Compound & Space group & Case & Theory & Result \\
\hline
HfS3 & P21/m & +3% uniaxial strain along [100], other dimensions held & rev-vdW-DF2 & effective mass of electrons 0.63 mₑ \\
orthorhombic BeZnSnGeP4 & Aem2, #39 & - & PET-MAD-S 1.6 (machine-learned potential) & Hill-averaged shear modulus G$_H$ 46.80 GPa; VRH-averaged elastic modulus E 115.8 GPa; ω$_{max}$(Γ) of the simulation cell 546.6 cm^-1; energy per atom referenced to the I$\bar{4}$ atomic arrangement 28.89 meV per atom; ν$_{VRH}$ 0.237; isotropic aggregate V$_P$ 5.810 km/s \\
triclinic C$_4$H$_{12}$F$_4$O$_2$Se$_2$Sn$_2$ & P$\bar{1}$ & at 0.5 GPa & PBEsol+D3(BJ) & calculated band-gap energy 3.64 eV \\
monoclinic C$_{10}$H$_{12}$N$_2$ & P2$_1$/c & - & r2SCAN+D3(BJ) & effective mass of electrons 1.44 mₑ \\
monoclinic Mo$_2$S$_3$ & P2$_1$/m & +1.5% uniaxial strain along [010] & LDA & mean density of states in a window of roughly ±0.2 eV centred on E$_F$ 0.462 states/eV per atom \\
rhombohedral Cu$_2$Pt$_3$ & R$\bar{3}$m & - & PET-OMAD-S (machine-learned potential) & Hill-averaged shear modulus G$_H$ 68.24 GPa; VRH-averaged elastic modulus E 185.5 GPa; elastic modulus C$_{11}$ 373.7 GPa; elastic modulus C$_{12}$ 171.3 GPa; elastic modulus C$_{13}$ 144.4 GPa; elastic modulus C$_{33}$ 317.2 GPa \\
cubic perovskite PbMoO3 & Pm-3m & - & PBEsol+DMFT & maximum PM-phase persistent d-shell moment 0.568 μ_B; max. d-shell μ$_{inst}$ 1.773 μ_B; mass enhancement m*/m 1.556 \\
orthorhombic Al$_3$N$_2$P & Cmc2$_1$ & - & GGA-PBEsol & effective mass of electrons 0.38 mₑ \\
BaSrAg2Te2F2 & P4mm & - & HSE & calculated band-gap energy 2.29 eV \\
trigonal ordered Hf$_{0.25}$Zr$_{0.75}$S$_{0.25}$Te$_{1.75}$ & P3m1 & -0.8% biaxial strain in the (0001) plane & HSE06+D3(BJ) & mean density of states in a window of roughly ±0.4 eV centred on E$_F$ 0.177 states/eV per atom \\
tetragonal NiAg$_2$W$_3$ & P4/mmm & - & PET-OMat-S (machine-learned potential) & bulk elastic modulus 197 GPa \\
tetragonal Ga$_3$PAs$_2$ & I$\bar{4}$m2 & - & GFN1-xTB (tight binding) & bulk elastic modulus 60 GPa \\